DFT results

Within r2SCAN+rVV10, tetrakis(dimethylamido)hafnium adsorbed on a full inhibitor layer of methanesulfonic acid (bound by MeSO3H → CH3SO3* + ½ H2; 5.7 per nm²) on bare Ru(0001) (1.57 nm² cell) (remark: not checked against measurements) is found to have an energy of molecular adsorption, with negative values meaning bound of -0.71 eV.

Within HSE06-D3(BJ)//r2SCAN+rVV10, trimethoxy(propyl)silane adsorbed on a-HfO2 with a surface OH coverage of 6.7 per nm² (1.19 nm² supercell) (remark: not checked against measurements; one patch of a glass that a learned potential made) is found to have an energy of molecular adsorption, with negative values meaning bound of -1.63 eV.

Within r2SCAN+rVV10, tetrakis(ethylmethylamido)hafnium adsorbed on a full inhibitor layer of butylphosphonic acid (bound by BuPO3H2 → PC4H10O3* + ½ H2; 5.4 per nm²) on clean W(110) (1.48 nm² supercell) (remark: not checked against measurements) is found to have an energy of molecular adsorption, with negative values meaning bound of -0.72 eV.

Within optB88-vdW//r2SCAN+rVV10, bis(tert-butylimido)bis(dimethylamido)molybdenum adsorbed on a full inhibitor layer of acetic acid (bound by AcOH → C2H3O* + O* + ½ H2; 3.9 per nm²) on clean Mo(110) (1.54 nm² supercell) (remark: not checked against measurements) is found to have an energy of molecular adsorption, with negative values meaning bound of -1.21 eV.

Within optB88-vdW//r2SCAN+rVV10, MoO2Cl2 adsorbed on a full inhibitor layer of HCOOH (bound by HCOOH + OH* → CHO2* + H2O; 4.1 per nm²), less one molecule per cell, on amorphous SiO2 with 4.1 OH per nm² (1.45 nm² cell) (remark: not checked against measurements; one patch of a glass that a learned potential made; the slab has a lower form) is found to have an energy of molecular adsorption, with negative values meaning bound of -1.07 eV.

Dicarbonyl(cyclopentadienyl)(ethyl)ruthenium adsorbed on a full inhibitor layer of acetylacetone (enol) (bound by Hacac + NH2* → C5H7O2* + NH3; 3.4 per nm²) on a-Si3N4 with 4.3 NH2/nm² and 4.3 NH/nm² (1.16 nm² supercell) was studied in HSE06-D3(BJ)//r2SCAN+rVV10 (remark: not checked against measurements; one patch of a glass that a learned potential made; the slab has a lower form), where its energy of molecular adsorption, with negative values meaning bound equals -0.66 eV.

TiCl4 adsorbed on a full inhibitor layer of acetylacetone (enol) (bound by Hacac → C5H7O2* + ½ H2; 3.4 per nm²), less one molecule per cell, on bare (100) face of TiN (1.78 nm² supercell) was studied in r2SCAN+rVV10 (remark: not checked against measurements; it binds more strongly between the inhibitors; the adsorbed precursor is ionized, so this holds only at about one per cell), where its energy of molecular adsorption, with negative values meaning bound equals -0.99 eV.

MoO2Cl2 adsorbed on a full inhibitor layer of butanethiol (bound by BuSH → C4H9S* + H*; 5.1 per nm²), less one molecule per cell, on pristine C54-TiSi2(001) (1.57 nm² supercell) was studied in optB88-vdW//r2SCAN+rVV10 (remark: not checked against measurements; the slab has a lower form), where its energy of molecular adsorption, with negative values meaning bound equals -1.93 eV.

Within optB88-vdW//r2SCAN+rVV10, RuO4 adsorbed on a full inhibitor layer of pivalic acid (bound by tBuCOOH → C5H9O2* + ½ H2; 3.4 per nm²) on bare Cu(111) (1.48 nm² cell) (remark: not checked against measurements; the inhibitors move aside, over an unknown barrier) is found to have an energy of molecular adsorption, with negative values meaning bound of -2.50 eV.

Dimethylbis(methylcyclopentadienyl)hafnium adsorbed on a-Al2O3 with a surface OH coverage of 7.2 per nm² (2.22 nm² supercell) was studied in r2SCAN+rVV10 (remark: not checked against measurements; includes a surface proton's move; one patch of a glass that a learned potential made; the slab has a lower form), where its energy of molecular adsorption, with negative values meaning bound equals -1.06 eV.

H2 adsorbed on Si(100)-(2×1), with one H on each dimer atom, carrying the product of Si-H* + MoCl5 → Si-MoCl4* + HCl (1.18 nm² supercell) was studied in optB88-vdW//r2SCAN+rVV10 (remark: not checked against measurements), where its energy of molecular adsorption, with negative values meaning bound equals -0.05 eV.